{"compound": "B2 AuLi", "system": "(111) in-plane biaxial strain of +3%", "method": "PW91", "calculated band gap [eV]": 0.00}
{"compound": "CuPdCo", "space_group": "P3m1", "method": "LDA", "density of states within about 0.2 eV of the Fermi level [states/eV per atom]": 1.086, "mean Fermi velocity [10⁵ m/s]": 3.045, "spin polarisation near the Fermi level [%]": -65.83, "largest spin moment on one atom [μB]": 1.753}